{"compound": "amorphous Ti59Pb41 oxide", "method": "r²SCAN+rVV10", "remark": "a learned potential made the glass", "phonon heat capacity Cv(500 K) in the harmonic approximation [J/(g K)]": 0.420, "phonon heat capacity Cv(600 K) in the harmonic approximation [J/(g K)]": 0.433}